DFT results

The (101) surface of Cu2FeSnSe4 [I-42m] (ending in Se over Cu, from the bulk band edges) was studied in hybrid DFT (HSE06), where its ionization potential (IP) equals 6.13 eV.
Within hybrid DFT (HSE06), the (100) Ba4Zr3TiO12 surface [P4/mmm, #123] (top layer Zr3TiO8, then Ba4O4, from the bulk band edges) is found to have a conduction band minimum below the vacuum level of 3.33 eV.
Within r2SCAN+rVV10, the (11-1) Cu2Ga2Te3Se surface [C2, #5] (top layer CuGaTeSe, then GaTe, from the bulk band edges) is found to have a conduction band minimum below the vacuum level of 4.19 eV.
Within DFT (r2SCAN), the (0001) surface of LiYCu2P2 [P-3m1] (ending in half a plane of Li over Cu) is found to have an outward shift δz of outer Li atoms with respect to mid-slab of -0.15 Å.